Simulation summary

HfNbSe<sub>4</sub>, two-dimensional structure / PBEsol+SOC / density of states within about 0.2 eV of the Fermi energy 0.416 states/eV per atom
D022 TiAl<sub>3</sub>, ε<sub>biax</sub> = +3% in the (001) plane / DFT-r2SCAN / density of states within about 0.2 eV of the Fermi energy 0.500 states/eV per atom / mean Fermi speed 4.248 10⁵ m/s